Within r2SCAN + T-matrix, Re on C's site in 4H-SiC [P63mc] (4H polytype, quasi-cubic (k) C site, charge +3, Re relaxed off the site) (remark: not checked against measurements; the defect's scattering is probably a little low; a charged defect's resonance can depend on the cell's size) is found to have a frequency of the lowest phonon-scattering resonance, sharp or broad, determined from scattering phase shifts of 3.1 THz.

A B_Ga center in zinc indium gallium oxide ZnInGaO4 [R3m] (ordered approximant, charge state q = +2, with B off-centering) was studied in HSE06 (partly with r2SCAN force constants) + T-matrix (remark: not checked against measurements; the defect's scattering is probably a little low; a charged defect's resonance can depend on the cell's size; the real, disordered material conducts heat much less well), where its frequency of the lowest phonon-scattering resonance, sharp or broad, determined from scattering phase shifts equals 2.5 THz.

C on Al's site in wurtzite AlN [P63mc] (charge +1) was studied in HSE06 (partly with r2SCAN force constants) + T-matrix (remark: not checked against measurements; the defect's scattering is probably a little low; a charged defect's resonance can depend on the cell's size), where its frequency of the lowest phonon-scattering resonance, sharp or broad, determined from scattering phase shifts equals 9.7 THz.

Within r2SCAN + T-matrix, a W_i center in diamond (C) (neutral charge state) (remark: not checked against measurements) is found to have a frequency of the lowest phonon-scattering resonance, sharp or broad, determined from scattering phase shifts of 5.2 THz.

A Zn_Mg center in magnesium oxide MgO (neutral charge state) was studied in r2SCAN + T-matrix (remark: not checked against measurements), where its frequency of the lowest phonon-scattering resonance, sharp or broad, determined from scattering phase shifts equals 5.1 THz.

A Ga_B center in c-BN (neutral charge state) was studied in PBEsol (partly with r2SCAN force constants) + T-matrix (remark: not checked against measurements), where its frequency of the lowest phonon-scattering resonance, sharp or broad, determined from scattering phase shifts equals 7.2 THz.